First-principles data

At the optB88-vdW//r2SCAN+rVV10 level, tetrakis(ethylmethylamido)hafnium adsorbed on Ru(0001) slab carrying a complete H adlayer in the fcc hollows (1.01 nm² cell) (remark: not checked against measurements; crowded by its periodic images) shows an adsorption energy for molecular (undissociated) adsorption, negative if favourable of -1.42 eV.
According to HSE06-D3(BJ)//r2SCAN+rVV10, tricarbonyl(trimethylenemethane)ruthenium adsorbed on a full inhibitor layer of octylphosphonic acid (bound by OctPO3H2 + OH* → PC8H18O3* + H2O; 4.1 per nm²) on amorphous SiO2 with 4.1 OH per nm² (1.45 nm² cell) (remark: not checked against measurements; one patch of a glass that a learned potential made; the slab has a lower form) has an adsorption energy for molecular (undissociated) adsorption, negative if favourable of -0.55 eV.
According to rev-vdW-DF2//r2SCAN+rVV10, bis(ethylcyclopentadienyl)ruthenium adsorbed on a full inhibitor layer of (dimethylamino)dimethyl(octyl)silane (bound by SiMe2(nOct)(NMe2) → SiC12H28N* + ½ H2; 1.3 per nm²) on bare copper(111) (1.48 nm² cell) (remark: not checked against measurements) has an adsorption energy for molecular (undissociated) adsorption, negative if favourable of -0.68 eV.
According to HSE06-D3(BJ)//r2SCAN+rVV10, tricarbonyl(trimethylenemethane)ruthenium adsorbed on a full inhibitor layer of bis(dimethylamino)dimethylsilane (bound by SiMe2(NMe2)2 + H* → SiC4H12N* + C2H7N; 2.0 per nm²) on amorphous MoO3 with 4.1 OH per nm² (a model of molybdenum's native oxide) (1.46 nm² cell) (remark: not checked against measurements; one patch of a glass that a learned potential made) has an adsorption energy for molecular (undissociated) adsorption, negative if favourable of -0.54 eV.
According to HSE06-D3(BJ)//r2SCAN+rVV10, MoO2Cl2 adsorbed on a full inhibitor layer of (dimethylamino)trimethylsilane (bound by SiMe3(NMe2) + F* → C2H6N* + SiC3H9F; 2.5 per nm²) on amorphous HfO2 with a surface F density of 6.7 nm⁻² (1.19 nm² cell) (remark: not checked against measurements; includes a rearrangement of the surface; one patch of a glass that a learned potential made; the slab has a lower form) has an adsorption energy for molecular (undissociated) adsorption, negative if favourable of -1.38 eV.
According to rev-vdW-DF2//r2SCAN+rVV10, tetrakis(ethylmethylamido)hafnium adsorbed on disordered RuO2 layer on Ru(0001), with 3.8 OH per nm² (a model of ruthenium's native oxide) (1.57 nm² cell) (remark: not checked against measurements; a lower, reacted state exists; includes a change of the surface's moments; includes a rearrangement of the surface; its electronic state is in doubt; one patch of a glass that a learned potential made) has an adsorption energy for molecular (undissociated) adsorption, negative if favourable of -2.01 eV.
At the ωB97M-V//r2SCAN+rVV10 level, (cyclopentadienyl)tris(dimethylamido)hafnium adsorbed on β-Si3N4(0001) with 6.0 Si-H and 6.0 NH per nm² (1.50 nm² cell) (remark: not checked against measurements) shows an adsorption energy for molecular (undissociated) adsorption, negative if favourable of -0.91 eV.
According to r2SCAN+rVV10, tricarbonyl(trimethylenemethane)ruthenium adsorbed on a full inhibitor layer of 1-octanethiol (bound by OctSH → C8H17S* + ½ H2; 5.6 per nm²) on pristine (100) surface of TiN (1.78 nm² cell) (remark: not checked against measurements) has an adsorption energy for molecular (undissociated) adsorption, negative if favourable of -0.31 eV.
At the r2SCAN+rVV10 level, tricarbonyl(trimethylenemethane)ruthenium adsorbed on a full inhibitor layer of butylphosphonic acid (bound by BuPO3H2 → PC4H10O3* + H*; 2.8 per nm²) on wurtzite CoO(0001) with 5.7 bridging OH per nm² (a model of native cobalt oxide) (1.40 nm² cell) (remark: not checked against measurements) shows an adsorption energy for molecular (undissociated) adsorption, negative if favourable of -0.62 eV.
At the HSE06-D3(BJ)//r2SCAN+rVV10 level, HfCl4 adsorbed on a full inhibitor layer of (dimethylamino)trimethylsilane (bound by SiMe3(NMe2) + H* → SiC3H9* + C2H7N; 3.4 per nm²), less one molecule per cell, on (2×1)-reconstructed Si(100) with each dimer capped by one OH and one H (OH groups all on the same side of the row) (1.18 nm² cell) (remark: not checked against measurements) shows an adsorption energy for molecular (undissociated) adsorption, negative if favourable of -1.14 eV.
At the rev-vdW-DF2//r2SCAN+rVV10 level, (tert-butyl)phosphine adsorbed on H-passivated Ge(100)-2×1 with each dimer atom bonded to one H (1.28 nm² cell) (remark: not checked against measurements) shows an adsorption energy for molecular (undissociated) adsorption, negative if favourable of -0.32 eV.
At the r2SCAN+rVV10 level, tetrakis(tert-butoxo)hafnium adsorbed on a full inhibitor layer of butanethiol (bound by BuSH → C4H9S* + ½ H2; 6.1 per nm²) on bare tungsten(110) (1.48 nm² cell) (remark: not checked against measurements) shows an adsorption energy for molecular (undissociated) adsorption, negative if favourable of -0.61 eV.
At the r2SCAN+rVV10 level, bis(ethylcyclopentadienyl)ruthenium adsorbed on a full inhibitor layer of butanethiol (bound by BuSH → C4H9S* + ½ H2; 7.0 per nm²) on bare Rh(111) (0.99 nm² cell) (remark: not checked against measurements; r2SCAN+rVV10's magnetism here may be an artefact) shows an adsorption energy for molecular (undissociated) adsorption, negative if favourable of -0.61 eV.
According to r2SCAN+rVV10, RuO4 adsorbed on a-InGaZnO4 with an OH site density of 6.9 sites/nm² (1.16 nm² cell) (remark: not checked against measurements; one patch of a glass that a learned potential made; the slab has a lower form) has an adsorption energy for molecular (undissociated) adsorption, negative if favourable of -0.91 eV.
According to ωB97M-V//r2SCAN+rVV10, MoO2Cl2 adsorbed on a full inhibitor layer of (dimethylamino)dimethyl(octyl)silane (bound by SiMe2(nOct)(NMe2) + H* → SiC10H23* + C2H7N; 2.7 per nm²) on a-Al2O3 with an OH site density of 7.2 sites/nm² (1.11 nm² cell) (remark: not checked against measurements; one patch of a glass that a learned potential made; the slab has a lower form) has an adsorption energy for molecular (undissociated) adsorption, negative if favourable of -0.66 eV.
According to rev-vdW-DF2//r2SCAN+rVV10, AlCl3 adsorbed on bare molybdenum(110) (1.12 nm² cell) (remark: this method missed its lab check on desorption) has an adsorption energy for molecular (undissociated) adsorption, negative if favourable of -2.67 eV.
At the r2SCAN+rVV10 level, MoO2Cl2 adsorbed on a full inhibitor layer of aniline (bound by aniline → C6H6N* + ½ H2; 4.3 per nm²) on pristine (110) surface of NiAl (0.92 nm² cell) (remark: not checked against measurements; it binds more strongly between the inhibitors) shows an adsorption energy for molecular (undissociated) adsorption, negative if favourable of -0.38 eV.
At the optB88-vdW//r2SCAN+rVV10 level, tricarbonyl(trimethylenemethane)ruthenium adsorbed on bare CoSi2(111), ending in a Si-Co-Si trilayer (1.10 nm² cell) (remark: not checked against measurements; a lower, reacted state exists; includes a rearrangement of the surface; the adsorbed molecule has a nearly broken bond) shows an adsorption energy for molecular (undissociated) adsorption, negative if favourable of -2.35 eV.
At the RPBE//r2SCAN+rVV10 level, MoO2Cl2 adsorbed on θ-TaN(0001) with a complete NH layer occupying the sites of the next N layer (0.89 nm² cell) (remark: not checked against measurements; crowded by its periodic images; its electronic state is in doubt; the adsorbed molecule is an ion) shows an adsorption energy for molecular (undissociated) adsorption, negative if favourable of -0.06 eV.
According to optB88-vdW//r2SCAN+rVV10, bis(ethylbenzene)molybdenum adsorbed on bare C54 TiSi2(001) surface (1.57 nm² cell) (remark: not checked against measurements; a structure isn't fully relaxed; the adsorbed molecule has a nearly broken bond; the slab has a lower form) has an adsorption energy for molecular (undissociated) adsorption, negative if favourable of -2.68 eV.
At the RPBE//r2SCAN+rVV10 level, bis(2,4-dimethylpentadienyl)ruthenium adsorbed on bare platinum(111) (1.07 nm² cell) (remark: not checked against measurements; its electronic state is in doubt; the adsorbed molecule has a nearly broken bond) shows an adsorption energy for molecular (undissociated) adsorption, negative if favourable of 0.88 eV.
According to optB88-vdW//r2SCAN+rVV10, H2 adsorbed on AlN(0001), with NH2 on three in four of the top Al atoms and NH3 on the rest, carrying the product of N-H* + Ru(EtCp)(dmpd) → N-Ru(EtCp)* + Hdmpd (1.00 nm² cell) (remark: not checked against measurements; the polar slab has an unscreened field; the precursor's own reaction is doubtful) has an adsorption energy for molecular (undissociated) adsorption, negative if favourable of -0.17 eV.
At the optB88-vdW//r2SCAN+rVV10 level, H2 adsorbed on amorphous Ta2O5 with 4.7 OH per nm², carrying the product of O-H* + Ru(cymene)(chd) → O-Ru(cymene)(chd·H)* (1.27 nm² cell) (remark: not checked against measurements; one patch of a glass that a learned potential made; the slab has a lower form) shows an adsorption energy for molecular (undissociated) adsorption, negative if favourable of -0.16 eV.
According to r2SCAN+rVV10, bis(acetylacetonato)dicarbonylruthenium adsorbed on a-TiO2 with an OH site density of 4.1 sites/nm² (1.46 nm² cell) (remark: not checked against measurements; a lower, reacted state exists; one patch of a glass that a learned potential made) has an adsorption energy for molecular (undissociated) adsorption, negative if favourable of -1.30 eV.